1. (101)-oriented alpha-cristobalite SiO₂ with 4.9 Q3 Si-OH surface sites per nm², band of the Si-O stretch of OH bonded to Si (mixed with the bend of OH bonded to Si; motion of the slab's own bonds; the higher in wavenumber of 2 such; 3 modes per cell) at the reacting site after the step O-H* + HfCp2Me2 → O-Hf(C5H5)2Me* + CH4, 1.6 nm² cell: rev-vdW-DF2 (remark: the product may have lower forms) average length of the stretching bonds 1.637 angstrom
2. Ga-N bond breaking by HCl(aq) in GaN modeled as a GaCl₂(H₂O)-NH₂ cluster, 3 further explicit waters, etchant at 1 mol/L, its parts already together, a path on which the metal first binds the new group: r2SCAN-D4/SMD//B3LYP-D4 (remark: this method missed its lab check; the metal has fewer neighbors than in many solids, so may react far more easily than its film; the metal may hold too few waters; ωB97M-V's barriers on metals are below measured ones) ΔG‡(25 °C, largest rise from reactants or any earlier minimum) 39.6 kJ/mol, common logarithm of the transition-state theory (TST) rate per bond per second with 1 molar pre-associated etchant at 25 °C 5.9
3. the gas-phase dissociative electron attachment e⁻ + AlMe2(NC4H8) → AlMe(NC4H8) + CH3⁻, ligand: pyrrolidino: r2SCAN-D4//ωB97X-D3(BJ) (remark: not checked against measurements) minimum energy thermochemically required for the reaction at 0 K 3.41 eV
4. the reaction Ir(acac)(CO)2* → Ir(CH3C(O)CC(CH3)O)(CO)2* + H* on Ir(211) precovered with 7.7 CO per nm², 1.82 nm² cell, acac: acetylacetonate: rev-vdW-DF2 (remark: this method missed its lab check on clean surfaces' barriers; the barrier may be far too high, as the path may not begin at the reactant's lowest pose) Ea,app (from the gas-phase reactant) -1.28 eV, change in transition-state energy from the clean surface, with both energies relative to the gas 2.03 eV
5. 4H-silicon carbide in P6₃mc, Al-on-C substitution (Al_C), 4H polytype, charge -1, on the C site with 4 Si at 1.89 Å, atom: Si with 3 C at 1.89 Å and 1 Al at 2.18 Å, 2.2 Å from the defect: r2SCAN (remark: metastable, as the same atoms form a lower defect) Si Bader charge q (ground state) 1.42 e, change in Si Bader charge relative to the perfect crystal -1.31 e
6. Ia-3 phase of In₂O₃ with iodine incorporated at 1.04% of its oxygen sites (4.8×10²⁰ dopants per cm³), periodic array of neutral dopants, at the undoped r2SCAN lattice, no spin-orbit coupling: r2SCAN (remark: not checked against measurements) rigid-band Fermi level above the CBM of the pristine host at the same electron density 0.845 eV, DOS at the Fermi level in the rigid-band approximation (undoped host, same electron density) 1.1e+21 per eV per cm³
7. amorphous indium gallium zinc oxide with an atomic ratio of In:Ga:Zn = 1:4:1, Ga atom (with a share of the trapped electrons; neighbours O at 1.88, 1.89 and 1.93 Å; nearest metal Ga at 2.60 Å; 1.42 Å from the defect) at an O vacancy (charge 0; the missing O was bonded to 3 Ga; nearest metals Ga at 1.4 Å, Ga at 1.7 Å, Ga at 2.4 Å, Ga at 3.5 Å and In at 3.6 Å): r2SCAN ΔSCF (remark: not checked against measurements; a learned potential made the glass) Ga 2p core-level binding energy shift relative to the Ga average in the defect-free film -0.49 eV
8. (101̄0) surface of GaN with one NH₂ group on each outermost gallium atom and one hydrogen atom on each outermost nitrogen atom, reaction N-H* + Ti(NMe2)4 → N-Ti(NMe2)3* + HNMe2 (first ligand exchange), 0.99 nm² cell: r2SCAN+rVV10 (remark: not checked against measurements) reactant adsorption energy (negative if bound) -0.91 eV, E_rxn (non-interacting reactants to non-interacting products) -0.52 eV, ΔE_rxn from separated reactants to products still adsorbed on the surface -0.40 eV
9. amorphous indium gallium zinc oxide with an atomic ratio of In:Ga:Zn = 1:2:1, O atom (of a hydroxyl; neighbours Ga at 1.89 Å (which has 5 O), Ga at 2.05 Å (5 O); H at 1.001 Å; 1.0 Å from the defect) at interstitial H (charge +1; as a hydroxyl; nearest metals Ga at 2.4 Å, Ga at 2.4 Å, Zn at 2.6 Å, Zn at 2.7 Å and In at 2.8 Å): r2SCAN (remark: not checked against measurements; a learned potential made the glass; without the cell's charged background, about 0.2 eV higher per unit of positive charge; with the core hole its sign may differ) initial-state ΔBE(O 1s) vs. the O mean in the defect-free film 0.69 eV, defect-induced initial-state shift in the O 1s binding energy of the same atom 1.06 eV
10. amorphous indium gallium zinc oxide with an atomic ratio of In:Ga:Zn = 3:1:1, O atom (bonded to 3 In and 1 Ga; 3.56 Å from the defect) at an O vacancy (charge 0; the missing O was bonded to 4 In; nearest metals In at 1.8 Å, In at 2.1 Å, In at 2.4 Å, In at 2.6 Å and In at 3.8 Å): LAK on r2SCAN geometries (remark: such values missed their lab check; a learned potential made the glass) ¹⁷O quadrupolar coupling constant C_Q 2.40 MHz
11. amorphous Ga2O3, O atom (bonded to 3 Ga; 2.29 Å from the defect) at interstitial H (charge -1; as H on metal; nearest metals Ga at 1.6 Å, Ga at 2.8 Å, Ga at 2.9 Å, Ga at 3.0 Å and Ga at 3.2 Å): LAK on r2SCAN geometries (remark: such values missed their lab check; a learned potential made the glass; usually not the lowest form at this charge) ¹⁷O quadrupolar coupling constant C_Q 5.34 MHz
12. interstitial Si near the interface of SiO2 on Si(001) (model 3), 4.2 Å into the amorphous SiO2 from interface 1, bonded to 4 O at charge +2, bonded to 3 O + 1 Si at charge 0: TASK (remark: one site in one model; the defect moves or rebonds away from this site; the same calculation in HSE06 missed its lab check) U_eff (q = +1) 1.57 eV